TASK on r2SCAN geometries run on InAs (F-43m) with Sc on 1.56% of the In sites (2.8×10²⁰ cm⁻³), periodic array of neutral dopants, at the undoped r2SCAN+rVV10 lattice, no spin-orbit coupling (remark: not checked against measurements) finished: band center of the lowest Sc d-derived CB state above the valence-band maximum = 2.24 eV, bottom of the first Sc d level in the conduction band relative to the valence band top = 2.17 eV, maximum energy of the lowest Sc d-derived band within the conduction band above E_VBM = 2.33 eV, occupation of the lowest conduction-band Sc d level = 0.0 %, Sc-projected weight of the lowest Sc d state in the conduction band = 57 %